Simulation summary

| Compound | Case | Functional | Remark | Result |
|---|---|---|---|---|
| the transition state in the aqueous cleavage of the In-N bond of In(OH)2(H2O)-NH2 (a cluster model of InN) by water | 3 further explicit waters, in pure water, hydrolysis; at this point: In-N breaks | B3LYP-D4/C-PCM | - | In–N(leaving group) distance 2.981 Å; magnitude of the imaginary frequency ν‡ 166 cm⁻¹ |
| In-Ga-Zn oxide (amorphous, 2:1:1 metal atomic ratio) | O atom (bonded to 3 In and 1 Ga; to 2 In and 1 Ga without the defect; 2.68 Å from the defect) at interstitial H (charge -1; as H on metal; nearest metals In at 1.8 Å, Ga at 2.4 Å, In at 2.6 Å, In at 3.2 Å and Zn at 3.4 Å) | HSE06 on r2SCAN geometries | such values missed their lab check; a learned potential made the glass; usually not the lowest form at this charge; includes a lasting rearrangement of the glass | ¹⁷O C_Q 4.33 MHz |
| Ti(CH3NCH2)(N(CH3)2) adsorbed on N/Ti-terminated TiN(100) | - | RPBE//rev-vdW-DF2 | the same calculation in rev-vdW-DF2 missed its lab check | ΔE_form (ref. Ti(s), CH4(g), NH3(g), H2(g)) 4.56 eV |
| diamond cubic Si | Se–N complex (Se_Si–N_i), charge +1, Cs symmetry, local vibrational mode: the 2nd highest of 3 | r²SCAN | - | harm. freq. 684 cm⁻¹; vibrational wavenumber in the harmonic approximation using a cell with 64 sites and a single k point 689 cm⁻¹; localised-mode wavenumber in the harmonic approximation for ¹⁵N rather than ¹⁴N on the defect's N site 670 cm⁻¹; harmonic frequency with one ²⁸Si atom 1.73 Å from the defect's N replaced by ³⁰Si 677 cm⁻¹ |
| gaseous TiF2(NH2) | name: amidodifluorotitanium | ωB97M-V//ωB97X-D3(BJ) | a ground state's spin is unsure; spin-contaminated | energy change on structural relaxation of the anion after vertical electron attachment -0.09 eV |
| 4H-SiC | interstitial Mo atom, total magnetization (μB): 2 for q = +2, 1 for q = +1 | HSE06 | the spin is unsure; such values missed their lab check | reorganization energy in charge state +2, from the optimized geometry of charge state +1 0.29 eV; dimensionless Huang–Rhys coupling constant S for the defect relaxing in charge state +2 from its charge +1 geometry 3.8; 1D effective phonon energy ħΩ, charge +2, +2/+1 CCD 65 meV; reorganization energy in charge state +1, from the optimized geometry of charge state +2 0.30 eV; dimensionless Huang–Rhys coupling constant S for the defect relaxing in charge state +1 from its charge +2 geometry 3.9; 1D effective phonon energy ħΩ, charge +1, +2/+1 CCD 67 meV |
| gaseous ruthenium tetroxide (RuO4) | O atom (bonded to Ru; one of 4 alike), in the isolated-molecule limit | r2SCAN on r2SCAN+rVV10 geometries | - | ground-state partial charge on O from Bader analysis -0.55 e; Bader charge on O in the core-hole state, including the charge of the hole -0.34 e |
| BuNH2 adsorbed on amorphous SiO2 with 2.1 OSiMe3 and 2.1 OH per nm² | coverage 0.69 per nm², intact | rev-vdW-DF2//r2SCAN+rVV10 | not checked against measurements; distant slab atoms move, so it may depend on the cell's size; one small patch, and a learned potential made the glass; the surface is metastable, as it has a lower form | adsorption energy, defined as E(adsorbate/surface) − E(surface) − E(free adsorbate) -0.93 eV |
| monoclinic (P21/c) HfO2 with Nb on 3.12% of cation sites and N on 1.56% of anion sites | cell and ions relaxed to zero stress, single Hf31NbO63N SQS cell | HSE06 | not checked against measurements | shortest axis of the pseudocubic unit cell 5.121 Å; middle pseudocubic lattice parameter 5.168 Å; longest pseudocubic lattice constant 5.302 Å |
| In-Zn-O in the amorphous phase (In:Zn at. ratio 1:2) | In atom (neighbours O at 2.13, 2.13, 2.14, 2.23, 2.24 and 2.35 Å; nearest metal Zn at 2.98 Å; 3.66 Å from the defect) at interstitial H (charge 0; as H on metal; nearest metals Zn at 1.7 Å, Zn at 1.8 Å, In at 2.8 Å, Zn at 2.9 Å and Zn at 3.3 Å) | LAK on r2SCAN geometries | a learned potential made the glass; the structure isn't a minimum in HSE06; this form is never the stable one in HSE06 | s contribution to the local spin moment in the PAW sphere -0.003 electrons; n_p↑ − n_p↓ within the atomic PAW sphere -0.002 electrons; n_d↑ − n_d↓ in the atom's PAW sphere 0.001 electrons |
| an O vacancy near the interface of monoclinic HfO2(001) on amorphous SiO2 | 3.4 Å into the monoclinic HfO2 from interface 1, at a site bonded to 3 Hf, Fermi level at the VBM of monoclinic HfO2, against O2 molecules | HSE06 | one site in one model; a nearby site is lower; a lower state of another sort isn't counted; not checked against measurements | ΔE_f, charge state +1 2.38 eV |
| wurtzite GaN with Ca on 8.33% of the cation sites and Ge on 8.33% of the cation sites | stress-free, one quasi-random Ga40Ca4Ge4N48 cell | r2SCAN+rVV10 | - | mean BEC of N perpendicular to c -2.65 e; average Born effective charge of N along the c axis -2.77 e |